[r2SCAN] half-Heusler HfPtSn: density = 12.84 g cm⁻³, energy relative to competing phases = -227 meV per atom, atomization energy per atom = 6.19 eV per atom